Calculated properties

At the one-shot HSE06 on r²SCAN+rVV10 orbitals and geometries level, an m-HfO₂ (111) slab in vacuum (P21/c, 5 cation layers) (1 O replaced by 2 Cl apiece on each surface per 49 Å² cell) (remark: not checked against measurements) shows a γ_surf (mean of both faces, relative to the crystal and free HCl and H2O at 0 K) of 0.90 J m⁻², an energy with respect to the bulk monoclinic (P21/c) phase and isolated HCl and H₂O molecules at 0 K of 271.8 meV per cation, a reaction energy relative to the bare film per O replaced by 2 Cl, consuming HCl and releasing H₂O (negative if favorable) of -1.380 eV and an ionisation energy minus that of the adsorbate-free film (taken from the bulk valence band edge, mean of both sides) of 0.99 eV.
At the one-shot HSE06 on r²SCAN+rVV10 orbitals and geometries level, an m-Hf₀.₅Zr₀.₅O₂ (100) slab in vacuum (P21/c, 7 cation layers) (layered order with Hf and Zr each on every other plane, no surface passivation) (remark: not checked against measurements) shows a γ_surf (mean of both faces) of 1.94 J m⁻² and a total energy relative to the bulk m-phase (P21/c) of 473.6 meV per cation.
According to one-shot HSE06 on r²SCAN+rVV10 orbitals and geometries, a free-standing fluorite (Fm-3m) CeO₂(110) slab with 8 cation layers (with 2 adsorbed H₂O per face in a 42 Å² surface unit cell) (remark: the same calculation in r2SCAN+rVV10 missed its lab check) has a γ_surf (mean of both faces, relative to the crystal and free H2O at 0 K) of 0.38 J m⁻² and a mean H₂O uptake energy per molecule, relative to the adsorbate-free film (negative if downhill) of -1.023 eV.
At the one-shot HSE06 on r²SCAN+rVV10 orbitals and geometries level, a free-standing (001) film of 5 cation layers cut from non-polar orthorhombic (Pbcn) ZrO2 (indexed on a 5.0 × 5.6 × 5.2 Å cell, bare) (remark: not checked against measurements; the Pbcn crystal isn't quite a minimum) shows a γ_surf (mean of both faces) of 1.64 J m⁻² and a total energy relative to the bulk m-phase (P21/c) of 685.8 meV per cation.
At the LDA on r²SCAN+rVV10 geometries level, a Pbcn TiO₂ (001) slab model (α-PbO₂ prototype, 7 cation layers, no substrate) (Miller indices referred to a 4.5 × 5.5 × 4.9 Å cell, clean surface) (remark: not checked against measurements) shows a γ_surf (mean of both faces) of 1.45 J m⁻² and an abs. face-to-face vacuum-level offset of 0.00 eV.
According to rev-vdW-DF2, the vanadium disilicide(101̄2) surface [P6₂22] (outer planes as cut: VSi/V/VSi/Si at depths of 0.0/0.4/0.8/1.2 Å) (remark: not checked against measurements) has a γ_surf (at mid-range chemical potentials) of 3.09 J m⁻², a γ_surf (Si-poor limit) of 2.99 J m⁻² and a γ_surf (Si-rich limit) of 3.20 J m⁻².
According to PBEsol, the molybdenum(312) surface [Im3̄m] (unreconstructed (211) vicinal) (remark: not checked against measurements) has a γ_surf of 3.38 J m⁻². In the lab, Mo (bcc, Im-3m) shows a mean surface energy of 2.2 J/m².
At the rev-vdW-DF2 level, the tantalum disilicide(101̄0) surface [P6₄22] (outer planes as cut: Si/Ta2/Si/Si2 at depths of 0.0/0.8/1.5/2.2 Å) (remark: not checked against measurements) shows a γ_surf (at mid-range chemical potentials) of 2.79 J m⁻², a γ_surf (Si-poor limit) of 2.72 J m⁻² and a γ_surf (Si-rich limit) of 2.86 J m⁻².
At the optB88-vdW//rev-vdW-DF2 level, the Rh₂Si(001) surface [Pnma] (outer planes as cut: Rh/Si/Rh/Rh at depths of 0.0/0.7/0.9/2.0 Å, axes: 5.5 × 3.9 × 7.4 Å) (remark: not checked against measurements) shows a γ_surf of 2.21 J m⁻².
According to r²SCAN+rVV10, a free-standing wurtzite (P6_3mc) ZnO(101̄0) slab with 5 cation layers (clean surface) (remark: not checked against measurements) has a γ_surf (mean of both faces) of 1.29 J m⁻², a ΔE vs. bulk WZ (P63mc) of 271.0 meV per cation and an abs. face-to-face vacuum-level offset of 0.01 eV.
At the RPBE//rev-vdW-DF2 level, the vanadium trialuminide(103) surface [I4/mmm] (outer planes as cut: Al/Al/Al/V at depths of 0.0/0.6/1.1/1.7 Å, axes: 3.8 × 3.8 × 8.3 Å) (remark: not checked against measurements) shows a γ_surf (at mid-range chemical potentials) of 1.53 J m⁻².
According to LDA on r²SCAN+rVV10 geometries, an unsupported (101) slab of rutile GeO₂ (space group P42/mnm) containing 3 cation layers (clean surface) (remark: not checked against measurements; it may have no barrier to the lower form; only metastable) has a γ_surf (mean of both faces) of 1.96 J m⁻², an energy relative to bulk rutile (P42/mnm) of 944.0 meV per cation and an abs. face-to-face vacuum-level offset of 0.00 eV.